DFT results

Compound & Symmetry & Case & Theory & Calculated energy gap [eV] & experiment \\
\hline
Li$_2$CdZnF$_6$ & R3, rhombohedral & +1.6% uniaxial strain along [11-20] & GLLB-SC & 7.31 & - \\
antifluorite Rb$_2$S & Fm$\bar{3}$m, cubic & -3% biaxial strain in the (001) plane, other dimensions held & DFT (PBE) & 2.10 & - \\
CaGa$_2$ZrO$_6$ & I$\bar{4}$2m, tetragonal & at 5 GPa & PBE0@PBE & 5.44 & - \\
In$_5$GaAs$_6$ & Pm, monoclinic & -0.75% biaxial strain in the (010) plane & DFT (PBE) & 0.00 & - \\
GeSi$_7$C$_7$Sn & P3m1, trigonal & - & r2SCAN meta-GGA & 0.00 & - \\
ordered KCl$_{0.5}$Br$_{0.5}$ & P4/mmm, tetragonal & - & B3LYP & 6.12 & - \\
GaAl5P3As3 & P3m1 & at 1 GPa & r2SCANh & 2.13 & - \\
VMoN2 & P-6m2 & -1.5% biaxial strain in the (0001) plane, other dimensions held & r2SCAN meta-GGA & 0.00 & - \\
SiSSe & P3m1, trigonal & - & PBEsol0 & 2.04 & - \\
SrPbSn$_2$O$_6$ & P4/mmm, tetragonal & on the lattice of SrPbRu2O6 & DFT-LDA & 2.88 & - \\
HfZr$_2$N$_3$ & P$\bar{3}$m1, trigonal & on the lattice of HfTi2N3 & r2SCAN meta-GGA & 0.00 & - \\
wurtzite GaN & P63mc & -3% biaxial strain in the (11-20) plane & DFT (PBEsol) & 1.87 & unstrained GaN (P63mc): band gap = 3.45 eV (298 K, direct) \\
La$_2$ScAlO$_6$ & P4/mmm, tetragonal & - & DFT (PBE) & 2.95 & - \\
InGa3Se4 & P3m1 & - & HSE06@PBE & 1.23 & - \\
Sn3GeO4 & Cm & -1% uniaxial strain along [001] & DFT (PBE) & 0.41 & - \\
BaCaTi2O6 & P4/mmm & - & HSE06+D3(BJ) & 3.33 & - \\